Simulation summary

Si: silicon with 2 B added and 3 Si removed, structure c658bd by PBEsol → energy from the start -0.21 eV
HfO2: monoclinic HfO2 with 2 Ti and 2 H added, and 2 Hf removed, structure fd8f3c by PBEsol → energy from the start -1.27 eV